Computed values

GaBa4ON3 (space group Pbca, orthorhombic) | DFT-r2SCAN | energy separation ΔE to the next valence band 0.00 eV
AgV2O6H (space group C2/c) | DFT-r2SCAN | energy separation ΔE to the next valence band 0.05 eV
InRb3S3 (space group C2/m, monoclinic) | r2SCAN+rVV10 | energy separation ΔE to the next valence band 0.01 eV
Be2SrF6 (space group C2/c, monoclinic) | DFT-r2SCAN | energy separation ΔE to the next valence band 0.00 eV
Na2HfB2O6 (space group R-3, rhombohedral) | DFT-r2SCAN | energy separation ΔE to the next valence band 0.13 eV
ErNaRb2F6 (space group Fm-3m, cubic) | DFT-r2SCAN | energy separation ΔE to the next valence band 0.00 eV
CuRb5P2 (space group P63/mmc, hexagonal) | r2SCAN+rVV10 | energy separation ΔE to the next valence band 0.00 eV
C16H17ClO4 (space group P-1, triclinic) | r2SCAN+rVV10 | energy separation ΔE to the next valence band 0.00 eV